cubic silicon hexaboride by r2SCANh -> calculated band gap 0.5 eV [measured: SiB6 (Pnnm): band gap = 0.5 eV (approximate)]
tetragonal iron trigallide (P42/mnm, No. 136) by HSE06+D3 -> calculated band gap 0.8 eV